## Bi3 In1 O6 (R-3), H interstitial defect
derived from HSE06, and from the study of a defect (r²SCAN, against HSE06's band edges) results
E_form(H⁺) at the H donor level: 1.29 eV

## minium (Pb3O4), H interstitial defect
derived from HSE06, and from the study of a defect (r²SCAN, against HSE06's band edges) results
E_form(H⁺) at the H donor level: 0.53 eV

## Cs2 Li1 O4 V1 (Cmc21), H interstitial defect
derived from HSE06, and from the study of a defect (r²SCAN, against HSE06's band edges) results
E_form(H⁺) at the H donor level: 2.11 eV